First-principles data

compound  space group  method  mean Bader charge (Ni) [e]  mean Bader charge (Zn) [e]  mean Bader charge (As) [e]
Ni5Zn2As  I4/mmm  r²SCAN  -0.06  0.23  -0.19